Calculated properties

Q: What does r²SCAN give for Bi4Si3O12 (I-43d)?
A: The B0 is 65 GPa.

Task: estimate the r²SCAN result for barium niobium gallium silicate (P321, #150).
Answer: B0 99 GPa

Q: What does r²SCAN give for CdTi2O5 (Cmcm)?
A: The B0 is 173 GPa.

Q: What does r2SCAN+U+rVV10 give for MnZnCl4 (Cmcm, #63)?
A: The B0 is 31 GPa.

Task: estimate the r²SCAN result for Nb3InO9 (C2/c, #15).
Answer: B0 20 GPa

Q: What does r²SCAN give for cubic scandium dodecaboride?
A: The B0 is 224 GPa.

Task: estimate the r²SCAN result for Ru3V2Mg (P-3m1, #164).
Answer: B0 229 GPa

Q: What does r²SCAN give for AgCsCO3 (Ibca, #73)?
A: The B0 is 28 GPa.

Q: What does r²SCAN give for PdTb2Ge2 (C2/m, #12)?
A: The B0 is 99 GPa.

Task: estimate the r2SCAN+rVV10 result for Y5PbTe4 (I4/m, #87).
Answer: B0 65 GPa

Task: estimate the r2SCAN+rVV10 result for HoK2F5 (Pnma, #62).
Answer: B0 46 GPa

Task: estimate the r²SCAN result for RbMnO2 (P-1).
Answer: B0 53 GPa

Q: What does r2SCAN+rVV10 give for Tl5Te3 (I4/mcm, #140)?
A: The B0 is 32 GPa.

Q: What does r²SCAN give for Rb3TlO3 (P21/c)?
A: The B0 is 34 GPa.

Task: estimate the r2SCAN+rVV10 result for ScMg2SbO6 (R3, #146).
Answer: B0 175 GPa

Task: estimate the r²SCAN result for V2Ba2O5 (P4/mmm, #123).
Answer: B0 127 GPa

Q: What does r²SCAN give for VTi7N8 (Fm-3m, #225)?
A: The B0 is 290 GPa.

Q: What does r2SCAN+U give for MnNiAg2O4 (P2/c, #13)?
A: The B0 is 152 GPa.

Task: estimate the r²SCAN result for neodymium(III) tungstate (C2/c, #15).
Answer: B0 70 GPa

Q: What does r²SCAN give for Ga2Ti3N (P4132, #213)?
A: The B0 is 170 GPa.

Q: What does r²SCAN give for GaTaHfC (P-3m1, #164)?
A: The B0 is 177 GPa.

Q: What does r²SCAN give for ThCeCN (P4/mmm, #123)?
A: The B0 is 129 GPa.

Task: estimate the r²SCAN result for Cd2BiSbO6 (P21, #4).
Answer: B0 117 GPa

Task: estimate the r²SCAN result for Ga15Ir24TiLa8 (Cmm2, #35).
Answer: B0 183 GPa